Calculated properties

1. Ba2Ti2Co2As4O [I4/mmm], +1.2% biaxial strain in the (001) plane: PBE mean atomic volume 20.3 Å3/atom
2. Mg₄PTe₂Br [Pmm2, orthorhombic]: PBEsol mean atomic volume 30.9 Å3/atom
3. L10 CuNi [P4/mmm]: MEAM (force field) mean atomic volume 11.4 Å3/atom
4. Ba₂Hf₇S₁₆ [R3̄, rhombohedral]: PBEsol mean atomic volume 22.1 Å3/atom